At the RPBE level, the (21-31) surface of Co4Ga3Ge [R3] shows a DFT (RPBE) adsorption energy for O* of 0.133 eV.
According to RPBE, the (010) surface of Fe2AlB2 [Cmmm] (slab: large) has a DFT (RPBE) adsorption energy for O* of -1.389 eV.
At the RPBE level, the (0001) CuGeAsTe surface [R3m] (remark: relaxed again to a volume 9% larger than its try's) shows a DFT (RPBE) adsorption energy for O* of 0.72 eV, a RPBE adsorption energy of CO of -0.67 eV and a ΔE_O* − ΔE_CO* from RPBE of 1.39 eV.
At the RPBE level, the (110) surface of V8Co [I4/mmm] shows a DFT (RPBE) adsorption energy for O* of -2.40 eV, a RPBE adsorption energy of CO of -2.23 eV and a ΔE_O* − ΔE_CO* from RPBE of -0.18 eV.